Simulation summary

formula  symmetry  functional  remark  E_f [eV per atom]
Sr2TiGeO6  Fm-3m  LDA  doubtful: it includes the strain energy of another functional's geometry  -3.2